Q: What does r²SCAN give for CeAuSn [P6_3mc, no. 186]?
A: The shear modulus is 42.3 GPa, the Young's modulus is 107 GPa, the Poisson ratio is 0.27, the density is 9.92 g/cm³, the hydrostatic bulk modulus is 73.5 GPa and the universal anisotropy index is 0.39.

Q: What does r²SCAN give for PbCdOCl2 [P2_1/c, no. 14]?
A: The shear modulus is 13.4 GPa, the Young's modulus is 35.1 GPa, the Poisson ratio is 0.31, the density is 5.88 g/cm³, the hydrostatic bulk modulus is 29.8 GPa and the universal anisotropy index is 0.55.

Q: What does r²SCAN give for Cr3SnS8 [R-3m, no. 166]?
A: The shear modulus is 22.6 GPa, the Young's modulus is 57.9 GPa, the Poisson ratio is 0.28, the density is 3.69 g/cm³, the hydrostatic bulk modulus is 43.6 GPa and the universal anisotropy index is 0.27.

Task: estimate the r²SCAN result for V6Mo5Ge [Immm, no. 71].
Answer: shear modulus 82.6 GPa, Young's modulus 221 GPa, Poisson ratio 0.34, density 8.35 g/cm³, hydrostatic bulk modulus 226 GPa and universal anisotropy index 0.20

Task: estimate the r2SCAN+rVV10 result for Cu(OH)F (copper hydroxide fluoride) [P2_1/c, no. 14].
Answer: shear modulus 22.9 GPa, Young's modulus 62.8 GPa, Poisson ratio 0.37, density 4.29 g/cm³, hydrostatic bulk modulus 82.3 GPa and universal anisotropy index 3.0

Q: What does r²SCAN give for FeNi3B2 [Fmm2, no. 42]?
A: The shear modulus is 107 GPa, the Young's modulus is 282 GPa, the Poisson ratio is 0.32, the density is 8.04 g/cm³, the hydrostatic bulk modulus is 256 GPa and the universal anisotropy index is 0.15.

Q: What does r²SCAN give for KCa2(HPO4)(H2PO4)3·2H2O [P1, no. 1]?
A: The shear modulus is 19.0 GPa, the Young's modulus is 50.0 GPa, the Poisson ratio is 0.31, the density is 2.37 g/cm³, the hydrostatic bulk modulus is 43.8 GPa and the universal anisotropy index is 1.6.

Q: What does r²SCAN give for pyrite-type OsS2 [Pa-3]?
A: The shear modulus is 152 GPa, the Young's modulus is 366 GPa, the Poisson ratio is 0.21, the density is 9.42 g/cm³, the hydrostatic bulk modulus is 208 GPa and the universal anisotropy index is 0.38.
As measured, it has a density of 9.47 g/cm³ (cubic).

Task: estimate the r²SCAN result for ScZr6In [P-6m2, no. 187].
Answer: shear modulus 44.1 GPa, Young's modulus 114 GPa, Poisson ratio 0.29, density 6.37 g/cm³, hydrostatic bulk modulus 90.4 GPa and universal anisotropy index 0.06

Q: What does r²SCAN give for VB3 [C2/m, no. 12]?
A: The shear modulus is 253 GPa, the Young's modulus is 580 GPa, the Poisson ratio is 0.15, the density is 4.49 g/cm³, the hydrostatic bulk modulus is 270 GPa and the universal anisotropy index is 0.31.

Q: What does r²SCAN give for CrO(SeO4) [P-1]?
A: The shear modulus is 57.7 GPa, the Young's modulus is 139 GPa, the Poisson ratio is 0.20, the density is 4.13 g/cm³, the hydrostatic bulk modulus is 60.9 GPa and the universal anisotropy index is 2.2.

Q: What does r²SCAN give for RbUO2(NO3)3 (rubidium uranyl trinitrate) [R-3c, no. 167]?
A: The shear modulus is 3.2 GPa, the Young's modulus is 8.9 GPa, the Poisson ratio is 0.39, the density is 3.72 g/cm³, the hydrostatic bulk modulus is 12.8 GPa and the universal anisotropy index is 5.5.

Q: What does r2SCAN+U give for MgV2O4 [Cm, no. 8]?
A: The shear modulus is 68.6 GPa, the Young's modulus is 183 GPa, the Poisson ratio is 0.33, the density is 4.23 g/cm³, the hydrostatic bulk modulus is 180 GPa and the universal anisotropy index is 0.69.
When MgV2O4 (magnesiocoulsonite, spinel, Fd-3m) is measured, the density is 4.31 g/cm³ (natural mineral).

Q: What does r²SCAN give for Al2CrS4 [P-1, no. 2]?
A: The shear modulus is 41.5 GPa, the Young's modulus is 104 GPa, the Poisson ratio is 0.25, the density is 3.13 g/cm³, the hydrostatic bulk modulus is 65.2 GPa and the universal anisotropy index is 1.3.
In the lab, Al2CrS4 (spinel, Fd-3m) shows a density of 3.19 g/cm³ (X-ray density).

Q: What does r²SCAN give for Mn2GaAl [P4/mmm, no. 123]?
A: The shear modulus is 74.8 GPa, the Young's modulus is 180 GPa, the Poisson ratio is 0.20, the density is 6.14 g/cm³, the hydrostatic bulk modulus is 100 GPa and the universal anisotropy index is 0.79.

Task: estimate the r²SCAN result for Mg3Rh2Pd [Cmmm, no. 65].
Answer: shear modulus 61.1 GPa, Young's modulus 157 GPa, Poisson ratio 0.28, density 7.11 g/cm³, hydrostatic bulk modulus 121 GPa and universal anisotropy index 0.28

Task: estimate the r²SCAN result for Zr4CuSi4 [C2/m].
Answer: shear modulus 102 GPa, Young's modulus 250 GPa, Poisson ratio 0.22, density 5.89 g/cm³, hydrostatic bulk modulus 150 GPa and universal anisotropy index 0.20

Q: What does r2SCAN+rVV10 give for RbGeI3 (rubidium germanium triiodide) [P2_12_12_1, no. 19]?
A: The shear modulus is 8.3 GPa, the Young's modulus is 20.5 GPa, the Poisson ratio is 0.24, the density is 4.69 g/cm³, the hydrostatic bulk modulus is 12.2 GPa and the universal anisotropy index is 1.8.

Task: estimate the r2SCAN+rVV10 result for La2Al2Se [R-3m, no. 166].
Answer: shear modulus 46.1 GPa, Young's modulus 113 GPa, Poisson ratio 0.22, density 5.11 g/cm³, hydrostatic bulk modulus 65.9 GPa and universal anisotropy index 0.72

Task: estimate the r²SCAN result for TiV3B4 [Pmm2, no. 25].
Answer: shear modulus 233 GPa, Young's modulus 540 GPa, Poisson ratio 0.16, density 5.42 g/cm³, hydrostatic bulk modulus 266 GPa and universal anisotropy index 0.11

Q: What does r²SCAN give for K2TiSi3O9 [R3, no. 146]?
A: The shear modulus is 43.3 GPa, the Young's modulus is 101 GPa, the Poisson ratio is 0.16, the density is 2.73 g/cm³, the hydrostatic bulk modulus is 48.9 GPa and the universal anisotropy index is 0.19.

Q: What does r2SCAN+rVV10 give for KGaSe2 [C2/c, no. 15]?
A: The shear modulus is 13.3 GPa, the Young's modulus is 34.7 GPa, the Poisson ratio is 0.31, the density is 3.96 g/cm³, the hydrostatic bulk modulus is 30.1 GPa and the universal anisotropy index is 1.1.

Task: estimate the r²SCAN result for Y3Al [Pm-3m, no. 221].
Answer: shear modulus 32.4 GPa, Young's modulus 79.6 GPa, Poisson ratio 0.23, density 4.43 g/cm³, hydrostatic bulk modulus 48.8 GPa and universal anisotropy index 0.14

Task: estimate the r²SCAN result for YZrW4 [F-43m, no. 216].
Answer: shear modulus 70.2 GPa, Young's modulus 188 GPa, Poisson ratio 0.34, density 13.2 g/cm³, hydrostatic bulk modulus 197 GPa and universal anisotropy index 0.11